{"formula": "Si self-diffusion along the Σ5 (001) twist grain boundary in diamond-cubic Si", "case": "charge 0", "xc": "DFT-r2SCAN", "remark": "not checked against measurements", "V_Si formation energy [eV]": 1.60, "formation energy of the Si self-interstitial atom (SIA) [eV]": 2.50}